## WLu2Te6 [R-3], at 1.5 GPa
DFT (PBE) results
density ρ: 7.977 g/cm3
nearest-neighbor distance averaged over all atoms: 2.804 Å
average distance from the Lu site to its 10 nearest neighbors: 3.323 Å

## NaVO2S [P4/mmm]
DFT (PBEsol) results
density ρ: 3.519 g/cm3
nearest-neighbor distance averaged over all atoms: 2.108 Å
unit-cell edge length a: 3.697 Å
lattice parameter c: 4.764 Å
average distance from the V site to its 4 nearest neighbors: 1.849 Å

## Al2PSb [P3m1]
DFT (r2SCAN) results
density ρ: 3.471 g/cm3
nearest-neighbor distance averaged over all atoms: 2.454 Å
unit-cell edge length a: 4.101 Å
lattice parameter c: 6.790 Å
average distance from the Al site to its 4 nearest neighbors: 2.528 Å

## In2CuAu6Pd [P3m1]
DFT (PBE) results
density ρ: 13.04 g/cm3
nearest-neighbor distance averaged over all atoms: 2.715 Å
unit-cell edge length a: 4.537 Å
lattice parameter c: 11.29 Å
average distance from the Cu site to its 11 nearest neighbors: 2.955 Å